Simulation summary

[r2SCAN on HSE06 geometries] baddeleyite-type HfO2, sulfur–tantalum complex (S(O)–Ta(Hf)), charge 0, spin 1/2, on the O site with 3 Hf at a mean 2.08 Å, about C1 symmetry, nucleus: Hf with 6 O at 2.04 to 2.34 Å and 1 S at 2.38 Å, 4.43 Å from the atom with the most spin: Voronoi spin population of the atom = 0.011 electrons
[PBEsol on HSE06 geometries] Si, aluminum–selenium complex (Al(Si)–Se(Si)), charge 0, spin 1/2, about C3v symmetry, nucleus: Si with 4 Si at 2.36 Å, 4.5 Å from the atom with the most spin, mean of 3 alike (remark: probably depends on the cell's size): Voronoi spin population of the atom = 0.002 electrons
[r2SCAN on HSE06 geometries] diamond-cubic Ge (Fd-3m), N on Ge's site next to interstitial O, at the measured lattice, charge 0, spin 1/2, about C1 symmetry, nucleus: Ge with 4 Ge at 2.45 Å, 4.03 Å from the atom with the most spin, the lower in isotropic coupling's size of 2 such: Voronoi spin population of the atom = 0.037 electrons
[DD-PBE0 on HSE06 geometries] 4H-SiC (P63mc), B on C's site next to Cl on C's site, 4H polytype, charge -1, spin 1/2, on the hexagonal site of C and the quasi-cubic site of C, about C1 symmetry, nucleus: Si with 3 C at 1.83 to 1.84 Å, 1 Cl at 2.45 Å and 3 Si at 2.64 to 2.65 Å, with the most spin: Voronoi spin population of the atom = 0.311 electrons
[DD-PBE0 on HSE06 geometries] Hf1 O4 Zr1 (Pc), fluorine–nitrogen complex (F(O)–N(O)), polar orthorhombic phase, Hf and Zr in alternate (001) planes, charge -1, spin 1/2, on the O site with 1 Hf and 2 Zr at a mean 2.11 Å and the O site with 2 Hf and 2 Zr at a mean 2.19 Å, about C1 symmetry, nucleus: Zr with 7 O at 2.08 to 2.21 Å, 3.31 Å from the atom with the most spin: Voronoi spin population of the atom = 0.108 electrons
[DD-PBE0 on HSE06 geometries] Ga1 P1, magnesium–vacancy complex (Mg(Ga)–V(P)), charge -3, spin 1/2, about Cs symmetry, nucleus: P with 4 Ga at 2.35 to 2.51 Å, 2.51 Å from the atom with the most spin, mean of 2 alike: Voronoi spin population of the atom = 0.081 electrons